DFT results

Calculations on the Pb(111)/baddeleyite-type ZrO2(−111) interface with r²SCAN+rVV10 with HSE06 band edges yield an n-type Schottky barrier of 1.20 eV.

With r²SCAN with HSE06 band edges, we obtain for Mo3Ge on Si(111) an n-type Schottky barrier of 0.35 eV and a p-type Schottky barrier of 0.76 eV.

With r²SCAN, we obtain for CaSi on ZnS(001) an areal energy density of the interface of -1.60 J/m².

With r²SCAN+rVV10, we obtain for P-62m Pd2Si(0001) on I4/mmm In(101) a work per unit area to separate the interface into two free surfaces of 2.03 J/m², a shortest film–substrate distance of 2.67 Å and a work function of the film minus that of the substrate of 0.69 eV.

Calculations on a film of PtCoO2 on 4H-SiC(000-1) with r²SCAN yield an areal energy density of the interface of -2.64 J/m².

With r²SCAN+rVV10, we obtain for cubic KTaO3(110) covered by TiSi2(111) [Fddd] (remark: this method failed a lab check: work of separation) a work per unit area to separate the interface into two free surfaces of 1.08 J/m².

With r²SCAN+rVV10 with HSE06 band edges, we obtain for the Zr(0001)/Hf-ended SrHfO3(101) interface an n-type Schottky barrier of 1.42 eV.

Calculations on hexagonal LaGa2(10-12) covered by cubic TiN(100) with r²SCAN+rVV10 yield a work per unit area to separate the interface into two free surfaces of 1.63 J/m², a shortest film–substrate distance of 1.99 Å and a work function of the film minus that of the substrate of -1.26 eV.

With r²SCAN+rVV10 with HSE06 band edges, we obtain for wurtz-stannite Cu2HgSiSe4(010) covered by tetragonal BaS3(101) a VBO (film − the substrate) of 0.03 eV and a CBO (film − the substrate) of 1.44 eV.

Calculations on the Rh(111)/MgSiN2(010) interface with r²SCAN+rVV10 (remark: this method failed its lab check) yield a reversible work per unit area to separate the interface into two free surfaces of 2.31 J/m², a Wad (capped at 2γ_metal) of 2.31 J/m² and a contact angle (CA) of 98 degrees.

Calculations on amorphous SiO2/largely crystalline HfO2 with an oxide layer of 75% Tb and 25% Mg with r²SCAN (remark: a learned potential made the glass) yield a ΔVT of -0.389 V, an increase in stack thickness of 2.317 Å and an energy relative to the crystalline oxide, normalised per cation of -0.027 eV.

Calculations on cubic SrTiO3(110) covered by orthorhombic MoO3(100) with r²SCAN+rVV10 with HSE06 band edges yield a VBO (film − the substrate) of -2.14 eV and a CBO (film − the substrate) of -2.27 eV.

Calculations on I-42d CdSnAs2(100) on I-42d AgGaSe2(101) with r²SCAN+rVV10 with HSE06 band edges yield a VBO (film − the substrate) of 0.21 eV and a CBO (film − the substrate) of -0.99 eV.

Calculations on a film of ZrCu5 on 4H-SiC(000-1) with r²SCAN yield an areal energy density of the interface of 1.56 J/m².

Calculations on Cr3Zr/ZrO2 with r²SCAN (remark: a learned potential made the glass) yield a Φm of the separated electrode of 3.608 eV and a work of adhesion Wad for rigid separation of 3.487 J/m².

With r²SCAN+rVV10, we obtain for orthorhombic YF3(101) covered by tetragonal SrMoO4(112) a work per unit area to separate the interface into two free surfaces of 0.96 J/m², a shortest film–substrate distance of 2.36 Å and an interface dipole of -0.45 eV.